1. tantalum disulfide (TaS2), 2D slab, two layers, parallel, S over Ta: DFT-LDA work function φ 5.2 eV